{"compound": "Lu3InC", "space_group": "Pm-3m", "method": "DFT (r2SCAN)", "net magnetic moment μ [Bohr magnetons per atom]": 0.00}
{"compound": "Ag5Au3Si2", "space_group": "Cmcm", "method": "DFT (r2SCAN)", "net magnetic moment μ [Bohr magnetons per atom]": 0.00}